Simulation summary

crystal; system; functional; remark; soft-mode frequency along a [cm-1]; soft-mode frequency along b [cm-1]; soft-mode frequency along c [cm-1]; soft-mode share of the ionic permittivity along a; soft-mode share of the ionic permittivity along b; soft-mode share of the ionic permittivity along c
perovskite (BaTiO3)_8 containing 1 Ba-site Na and 1 Ti-site Nb; unstressed R3m structure, one quasi-random configuration, a ≤ b ≤ c in pseudocubic notation; DFT-PBEsol; "the same calculation in r2SCAN+rVV10 missed its lab check; the cell is polar, so this may be a frozen ferroelectric's response"; 121; 121; 121; 0.18; 0.18; 0.18